First-principles data

compound & system & functional & remark & result \\
\hline
cadmium–xenon neutral-atom pair in isolation & lowest electronic state found, spin-unrestricted & scalar-relativistic r2SCAN & - & total spin squared ⟨S²⟩ at an interatomic distance of 1.4 Å 0.00; total spin squared ⟨S²⟩ at an interatomic distance of 1.5 Å 0.00; total spin squared ⟨S²⟩ at an interatomic distance of 1.6 Å 0.00; total spin squared ⟨S²⟩ at an interatomic distance of 1.8 Å 0.00; total spin squared ⟨S²⟩ at an interatomic distance of 2 Å 0.00; total spin squared ⟨S²⟩ at an interatomic distance of 2.2 Å 0.00 \\
dissociative electron attachment to gas-phase ZrCl$_{3}$(NH$_{2}$) producing ZrCl$_{3}$⁻ and NH$_{2}$ & - & B2GP-PLYP-D3(BJ)//ωB97X-D3(BJ) & not checked against measurements; a ground state's spin is unsure; spin-contaminated & thermochemical threshold E$_{th}$(0 K) 2.98 eV \\
polar o-HfO$_{2}$ co-doped on the cation sublattice with Sc (9.38%) and P (9.38%) & stress-free, one quasi-random Hf26Sc3P3O64 cell & HSE06 hybrid DFT & not checked against measurements & a-axis lattice constant 5.298 angstrom; unit-cell parameter b 5.023 angstrom; c lattice parameter 5.076 angstrom \\
an interstitial N2 molecule in amorphous In-Ga-Zn oxide (In:Ga:Zn = 1:1:2) & at a site beside a void where it rests at charge 0 as an N2 molecule, with N bonded to no metal, and N bonded to no metal, Fermi level at the conduction band minimum, against N2 gas & r2SCAN meta-GGA & a learned potential made the glass; not checked against measurements; without dispersion; one site in one model & formation energy of the defect in the 0 charge state 0.29 eV \\
pseudomorphic Zr overlayer on Nb(100) & 1 monolayer & r2SCAN+rVV10 & - & WF 3.50 eV; shortest interfacial bond length to substrate Nb 2.90 angstrom; q$_{Bader}$ per atom (first layer) 0.39 e; abs(m$_{s}$) per atom in the topmost layer, Hirshfeld partitioning 0.00 Bohr magnetons; first moment of the top layer's d-projected DOS relative to E$_{F}$ 1.51 eV \\
InGaZnO$_{4}$ quenched into the amorphous state at 3 K ps⁻¹ & Zn atom (bonded to 4 O at 1.93 to 2.03 Å), defect-free, quenched sample 2 & r2SCAN meta-GGA & such values missed their lab check; a learned potential made the glass & C_Q(⁶⁷Zn) 14.3 MHz; asymmetry η$_{Q}$ of the quadrupole coupling tensor 0.63 \\
the gas-phase dissociation GeClI⁻ → GeCl⁻ + I & - & ωB97M-V//ωB97X-D3(BJ) & not checked against measurements & reaction energy for dissociation at 0 K 3.11 eV \\
gaseous AuMe(CO) & name: carbonyl(methyl)gold & binary-encounter-Bethe (BEB) theory on Hartree-Fock orbitals with an ωB97M-V threshold & not checked against measurements; Hartree-Fock's electronic state may differ from DFT's & peak electron-impact total ionization cross section (TICS) 11.1 Å²; electron ionization (EI) cross-section peak energy 82 eV \\